decomposition of surface-bound Al(CH3)F to surface-bound Al(CH3) and fluorine adatom on Mo(111) by rev-vdW-DF2 (remark: this method puts whole depositions too far uphill) => energy change of the surface reaction, each species adsorbed on its own 0.38 eV
amorphous Al2O3 surface bearing 7.2 OH groups per nm², methanethiol adsorbed, 1.11 nm² surface unit cell by ωB97M-V//r2SCAN+rVV10 (remark: not checked against measurements; one patch of a glass that a learned potential made; the slab has a lower form) => adsorption energy for molecular (undissociated) adsorption, negative if favorable -0.79 eV
single Ru adatom at a square-microfacet (A-type) step on Ru(0001) with Mg occupying every third site along its edge by transition-state theory on r2SCAN+rVV10 with PBEsol's prefactor (remark: this method missed its lab check on barriers; the adatom is metastable, as it's lower once it enters or rearranges the surface; the slab's magnetism may be an artefact; the added element's arrangement is assumed; the prefactor is assumed, and may be tenfold off) => rate constant k(25 °C) per path for descent of the step by the exchange mechanism 220000 s⁻¹, rate constant k(100 °C) per path for descent of the step by the exchange mechanism 6.1e+06 s⁻¹, rate constant k(250 °C) per path for descent of the step by the exchange mechanism 2.7e+08 s⁻¹, rate constant k(400 °C) per path for descent of the step by the exchange mechanism 2.2e+09 s⁻¹
amorphous gallium zinc oxide with an atomic Ga:Zn ratio of 5:1, Ga atom (bonded to 5 O and 1 H; to 4 O without the defect; 1.70 Å from the defect) at an O vacancy holding one H (charge -1; as H on metal; the missing O was bonded to 3 Ga; nearest metals Ga at 1.3 Å, Ga at 2.0 Å, Ga at 2.4 Å, Ga at 3.0 Å and Ga at 3.5 Å) by LAK on r2SCAN geometries (remark: such values missed their lab check; a learned potential made the glass; metals trap two of the electrons, and in HSE06 such forms are almost never as stable as charge +1) => gallium-71 quadrupolar coupling C_Q -22.6 MHz